First-principles data

ZnS [P63mc] (+3% biaxial strain in the (0001) plane) was studied in DFT-r2SCAN, where its calculated direct band gap equals 2.370 eV. In the lab, unstrained ZnS (zincblende, F-43m) shows a band gap of 3.68 eV (300 K).
Within DFT-r2SCAN, K2TaSBr5 [I4mm] is found to have a calculated band-gap energy of 1.95 eV.